formula & symmetry & case & theory & result \\
\hline
hexagonal CrAl2 & No. 191 & - & GGA-PBEsol & density of states within about 0.2 eV of the Fermi level 0.723 states/eV per atom; mean Fermi velocity 2.539 10⁵ m/s; Drude plasma energy (mean over directions) 3.631 eV; Drude plasma energy (in the basal plane) 3.890 eV; Drude plasma energy (along c) 3.049 eV; resistivity times mean free path, ρλ (mean over directions) 11.26 10⁻¹⁶ Ω m² \\
orthorhombic NbReB & No. 69 & - & r²SCAN & density of states within about 0.2 eV of the Fermi level 0.643 states/eV per atom \\
monoclinic HfNbN2 & No. 12 & +2.4% uniaxial strain along [100], other dimensions held & r²SCAN & density of states within about 0.2 eV of the Fermi level 0.336 states/eV per atom \\
Nb2VRe & P2/m & +1% uniaxial strain along [010] & r²SCAN+rVV10 & density of states within about 0.2 eV of the Fermi level 0.744 states/eV per atom; mean Fermi velocity 5.054 10⁵ m/s \\
Ge3C & P63mc & - & GFN1-xTB (tight binding) & density of states within about 0.2 eV of the Fermi level 0.123 states/eV per atom \\
alpha-Pt2Si & - & +1.5% uniaxial strain along [001], other dimensions held & LDA & density of states within about 0.2 eV of the Fermi level 0.239 states/eV per atom; mean Fermi velocity 11.01 10⁵ m/s; energy relative to the unstrained cell 2.824 meV/atom; uniaxial stress, positive in tension 4.248 GPa \\
Pt2Pd4GeSi2 & Amm2 & -1.6% uniaxial strain along [001] & r²SCAN & density of states within about 0.2 eV of the Fermi level 0.216 states/eV per atom \\
trigonal V2Nb & No. 164 & - & GGA-PBE & density of states within about 0.2 eV of the Fermi level 1.666 states/eV per atom \\